Computed values

NaSbTe₂ (space group R-3m, no. 166) was studied in PBE, where its G_Hill equals 16.61 GPa, its aggregate Young's modulus Y (VRH) equals 41.59 GPa, its νH equals 0.252, its aggregate compressional wave velocity VP equals 3.151 km/s and its polycrystalline shear wave velocity equals 1.814 km/s. Within rVV10, KO₃Br (space group R3m, no. 160) (under +4.5% shear between [0001] and [11-20]) is found to have an orientationally averaged effective hole mass (harmonic average) of 1.410 m_e. wurtzite germanium carbide (space group P6₃mc, no. 186) (starting prototype: wurtzite) was studied in HSE06@PBE, where its computed band gap equals 3.2 eV. Within GLLB-SC, GeS₂ (germanium disulphide) (space group I-42d, no. 122) is found to have a computed minimum direct band gap of 4.217 eV.